Calculated properties

formula & symmetry & case & theory & remark & result \\
\hline
orthorhombic Zn₃SeTe₂ & No. 44 & - & DFT-PBEsol & doubtful & mean electronic relative permittivity 8.688; long-wavelength refractive index (mean over directions) 2.948 \\
hexagonal ScGaO₃ & No. 194 & -2% uniaxial strain parallel to [0001] & DFT-PBEsol & - & calculated band gap 2.90 eV \\